DFT results

Br₂HfKP [P6̄m2] by PW91 (remark: without LO-TO splitting) => top zone-centre optical mode 310 cm⁻¹